Calculations on the O3PdSr2 (010) surface [Immm] (thickness t = 4.0 Å) with DFT-PBEsol yield a surface energy of 1.03 J/m^2.
Calculations on the cobalt ditelluride (010) surface [Pnnm] (thickness t = 15.5 Å) with DFT-PBE (remark: doubtful: it includes the strain energy of another functional's geometry) yield a surface energy of 0.21 J/m^2.
Calculations on the AsBaCdF (100) surface [P4/nmm] (thickness t = 4.4 Å) with DFT-r2SCAN yield a surface energy of 0.64 J/m^2.
Calculations on the alpha-PbO2-type tin(IV) oxide (001) surface [Pbcn] (thickness t = 7.9 Å) with DFT (LDA) (remark: doubtful: it includes the strain energy of another functional's geometry) yield a surface energy of 1.83 J/m^2.
With DFT-PBE, we obtain for the C3Hf2Zr (001) surface [Immm] (thickness t = 14.7 Å) (remark: doubtful: it includes the strain energy of another functional's geometry) a surface energy of 3.66 J/m^2.
Calculations on the (100) surface of Cu2CdTiS4 [I-42m] (8.2 Å film) with DFT-PBE (remark: doubtful: it includes the strain energy of another functional's geometry) yield a surface energy of 0.80 J/m^2.
Calculations on the BiSbSr4 (100) surface [I4mm] (thickness t = 5.0 Å) with PET-OMat-S (machine-learned potential) yield a surface energy of 0.29 J/m^2.
Calculations on the SSeZn2 (100) surface [Pmn2_1] (thickness t = 3.9 Å) with DFT-PBEsol yield a surface energy of 0.36 J/m^2.
Calculations on the CdMgTe2 (11-20) surface [P3m1] (thickness t = 4.6 Å) with DFT-PBE yield a surface energy of 0.20 J/m^2.
With DFT (LDA), we obtain for the HP3-silicon(IV) sulfide (110) surface (thickness t = 13.6 Å) (remark: doubtful: it includes the strain energy of another functional's geometry) a surface energy of 0.81 J/m^2.
Experiment gives Au (fcc, Fm-3m) a mean surface energy of 1.4 J/m². Calculations on the gold (100) surface [I4/mmm] (thickness t = 5.1 Å) with RPBE (remark: doubtful: it includes the strain energy of another functional's geometry) yield a surface energy of 0.64 J/m^2.
With DFT (LDA), we obtain for the (11-20) surface of ScAlN2 [P3m1] (8.3 Å film) (remark: doubtful: it includes the strain energy of another functional's geometry) a surface energy of 1.69 J/m^2.
With DFT (LDA), we obtain for the Pt2S2SeTe (010) surface [Cm] (thickness t = 3.8 Å) a surface energy of 0.79 J/m^2.
With DFT-PBEsol, we obtain for the (11-20) surface of alpha-GeTe [R3m] (4.2 Å film) (remark: doubtful: it includes the strain energy of another functional's geometry) a surface energy of 0.35 J/m^2.
With DFT-r2SCAN, we obtain for the O4TaW (110) surface [I4_1md] (thickness t = 7.4 Å) (remark: doubtful: it includes the strain energy of another functional's geometry) a surface energy of 1.50 J/m^2.
Calculations on the (111) surface of Cu2O [Pn-3m] (4.9 Å film) with DFT-PBEsol yield a surface energy of 0.92 J/m^2.
With DFT-r2SCAN, we obtain for the (100) surface of Nb2W3Mo2 [C2/m] (9.9 Å film) (remark: doubtful: it includes the strain energy of another functional's geometry) a surface energy of 3.24 J/m^2.
Calculations on the C2TaV (110) surface [P4/mmm] (thickness t = 10.8 Å) with DFT-PBEsol yield a surface energy of 1.64 J/m^2.
With RPBE, we obtain for the (100) surface of HfCoNiSi2 [I-4m2] (7.5 Å film) (remark: doubtful: it includes the strain energy of another functional's geometry) a surface energy of 2.14 J/m^2.
Calculations on the (001) surface of rock-salt ScC [Fm-3m] (13.9 Å film) with rVV10 yield a surface energy of 1.55 J/m^2.
Calculations on the Ir2MgSi (110) surface [Fm-3m] (thickness t = 8.4 Å) with DFT (LDA) (remark: doubtful: it includes the strain energy of another functional's geometry) yield a surface energy of 1.72 J/m^2.
Calculations on the L11 CuNi (11-20) surface (thickness t = 7.4 Å) with DFT-PBEsol yield a surface energy of 2.40 J/m^2.
Calculations on the Al2Fe3Si3 (010) surface [P-1] (thickness t = 11.8 Å) with DFT-r2SCAN (remark: doubtful: it includes the strain energy of another functional's geometry) yield a surface energy of 2.01 J/m^2.
With PET-OMAD-S (machine-learned potential), we obtain for the half-Heusler AuScSn (110) surface (thickness t = 9.1 Å) a surface energy of 1.36 J/m^2.